First-principles data

HSE06 on r2SCAN geometries run on amorphous In2O3, O atom (bonded to 3 In; 2.55 Å from the defect) at an O vacancy holding two H (charge +2; as one H on metal and a hydroxyl; the missing O was bonded to 4 In; nearest metals In at 1.9 Å, In at 2.2 Å, In at 2.3 Å, In at 2.5 Å and In at 3.7 Å) (remark: such values missed their lab check; a learned potential made the glass) finished: quadrupole coupling C_Q of ¹⁷O = 4.89 MHz
PBEsol ΔSCF on r2SCAN+rVV10 geometries run on monoclinic HfO2(-111) hydroxylated to 2.3 bridged and 2.3 terminal OH groups/nm², O atom (bonded to H and C, and to Hf of the surface; donating an H bond to O) of intact adsorbed EtOH, coverage 0.76 per nm² (remark: its lab check passed, but had no case like this) finished: core-level O 1s binding energy (from the vacuum level of the adsorbate-free surface, calibrated to one measured line) = 537.83 eV, core-level O 1s binding-energy shift (relative to the substrate's own line) = 2.48 eV
r²SCAN run on one added water molecule (whole or as two hydroxyls) in amorphous Ga-Zn oxide (Ga:Zn = 2:1), charge 0, as two hydroxyls, with O bonded to Zn at 2.03 Å, Zn at 2.10 Å, Zn at 2.11 Å, and O bonded to Ga at 1.88 Å, Zn at 2.09 Å (remark: a learned potential made the glass) finished: highest harmonic wavenumber of the defect's atoms, with the host held = 3772 cm-1, mean Bader charge of that O = -1.25 e
DD-r2SCAN run on aluminum nitride (AlN), Ge–O complex (Ge_Al–O_N), in its lowest form at each charge (remark: not checked against measurements) finished: relaxation volume (charge 0) = 5.4 Å³, slope of the formation energy with tensile biaxial strain in the (001) plane (charge 0) = -124 meV/%, slope of the formation energy with tensile strain under uniaxial stress along [100] (charge 0, minimum over orientations) = -76 meV/%, slope of the formation energy with tensile strain under uniaxial stress along [100] (charge 0, maximum over orientations) = 20 meV/%
RPBE on r2SCAN geometries run on AlTi2N [P63/mmc], Cu diffusion by exchange with a vacancy, on Al's site, paired with a vacancy of Al (remark: the same calculation in r2SCAN missed its lab check) finished: activation energy of diffusion at a fixed vacancy concentration = 0.78 eV
B2GP-PLYP-D3(BJ)//ωB97X-D3(BJ) run on gas-phase dissociative ionization e⁻ + ZnEt(SH) → Zn(SH)⁺ + C2H5 + 2 e⁻ (remark: not checked against measurements) finished: thermochemical threshold energy at 0 K = 10.95 eV
PBE0-D3(BJ)//ωB97X-D3(BJ) run on the gas-phase dissociative electron attachment e⁻ + SiH2(iBu) → SiH(iBu)⁻ + H (remark: not checked against measurements) finished: thermochemical threshold energy at 0 K = 2.02 eV
transition-state theory with Eckart tunneling on r2SCAN-D4//ωB97X-D3(BJ) run on gas-phase reaction AlH(CH3)2 + H2O2 → Al(CH3)2(OOH) + H2 (remark: the same calculation in ωB97M-V missed its lab check on rates; overstated, as the saddle lies below the reactants) finished: log10 of the rate constant in cm³ molecule⁻¹ s⁻¹ (100 °C, high-pressure limit) = -9.4, log10 of the rate constant in cm³ molecule⁻¹ s⁻¹ (200 °C, high-pressure limit) = -9.8, log10 of the rate constant in cm³ molecule⁻¹ s⁻¹ (300 °C, high-pressure limit) = -10.4, log10 of the rate constant in cm³ molecule⁻¹ s⁻¹ (400 °C, high-pressure limit) = -10.8
PBEsol + Boltzmann transport with a constant mean free path run on YCu [Pm-3m], r2SCAN structure (remark: not checked against measurements) finished: transverse orbital magnetoresistance Δρ/ρ (averaged over three axes, with field times mean free path at 100 T nm) = 0.29 %, transverse orbital magnetoresistance Δρ/ρ (averaged over three axes, with field times mean free path at 1000 T nm) = 16 %, longitudinal orbital magnetoresistance Δρ/ρ (averaged over three axes, with field times mean free path at 100 T nm) = 0.047 %, longitudinal orbital magnetoresistance Δρ/ρ (averaged over three axes, with field times mean free path at 1000 T nm) = 1.7 %
scalar-relativistic r2SCAN run on free pair of neutral rhodium and thallium atoms, lowest electronic state found finished: energy of the next electron configuration found above the lowest (1.3 Å apart) = 0.14 eV, energy of the next electron configuration found above the lowest (1.4 Å apart) = 0.71 eV, energy of the next electron configuration found above the lowest (1.5 Å apart) = 0.91 eV, energy of the next electron configuration found above the lowest (1.6 Å apart) = 0.75 eV, energy of the next electron configuration found above the lowest (1.8 Å apart) = 0.55 eV, energy of the next electron configuration found above the lowest (2 Å apart) = 0.16 eV
r²SCAN run on Yb-doped wurtzite AlN with Yb on 33.3% of cation sites, stress-free, one quasi-random Al32Yb16N48 cell, uniform polarization reversal through the layered hexagonal structure (remark: the same calculation in r2SCAN+rVV10 missed its lab check; real films switch at far lower fields) finished: intrinsic coercive field from the path's steepest slope (forward) = 21.1 MV/cm, intrinsic coercive field from the path's steepest slope (backward) = 21.3 MV/cm
ωB97M-V//r2SCAN+rVV10 run on HfF4(100), reaction Hf(NMe2)2* + F* + HNMe2(g) → Hf(NMe2)3* + HF(g) at a top Hf atom (originally bonded to 6 F), 1.52 nm² cell (remark: not checked against measurements; a state may be metastable) finished: reaction energy of the ligand's uptake = 2.03 eV
rev-vdW-DF2//r2SCAN+rVV10 run on bare Ru(0001), reaction AlMe3 → AlMe2* + Me* (AlMe3 = trimethylaluminium) at a full inhibitor layer of bis(dimethylamino)dimethylsilane (bound by SiMe2(NMe2)2 → SiC6H17N2* + ½ H2; 1.9 per nm²), 1.57 nm² cell (remark: not checked against measurements; the inhibitors move aside, over an unknown barrier) finished: reaction energy (from the separated reactants to the adsorbed products) = -0.76 eV
HSE06 ΔSCF on r2SCAN+rVV10 geometries run on hydroxylated α-Al2O3(0001), with 15.3 bridging OH per nm², Zr atom (in Cl3Zr; bonded to 3 Cl, and to 3 O of the surface) of the adsorbed product of the step O-H* + ZrCl4 → O-ZrCl3* + HCl, coverage 0.73 per nm² (remark: not checked against measurements; the product may have lower forms; less sure for a transition metal in a compound) finished: core-level Zr 3d5/2 binding-energy shift (relative to Zr bonded to 4 Cl in gaseous ZrCl4) = -3.03 eV
r²SCAN run on amorphous InGaZnO4, H atom (neighbours Zn at 1.71 Å (which has 4 O), In at 2.21 Å (5 O); nearest O at 2.57 and 2.63 Å) with the most spin in its sphere at interstitial H (charge 0; as H on metal; nearest metals Zn at 1.7 Å, In at 2.2 Å, Ga at 2.7 Å, Ga at 3.1 Å and Ga at 3.2 Å) (remark: a learned potential made the glass; the structure isn't a minimum in HSE06; this form is never the stable one in HSE06) finished: net s spin on the atom (in its PAW sphere) = 0.181 electrons
transition-state theory on r2SCAN+rVV10 (no better than guessing on published processes) run on bare W(110) against amorphous Si3N4 having 4.3 NH2 and 4.3 NH sites per nm², initial uptake of TaCl5 after the inhibitor (dimethylamino)trimethylsilane (100 Pa; a layer with a one-molecule gap in each cell wherever it stays), precursor at 10 Pa (remark: this method missed its lab check on sticking probabilities; first steps on ideal surfaces, not a film's selectivity; one patch of a glass that a learned potential made; the slab has a lower form; this approach missed its lab check on selectivity; uptake on W(110) may be too high) finished: log10 of the uptake rate on W(110) over that on Si3N4 (250 °C) = 0.0, log10 of the uptake rate on W(110) over that on Si3N4 (400 °C) = 0.0, log10 of the uptake rate on W(110) over that on Si3N4 (550 °C) = 0.1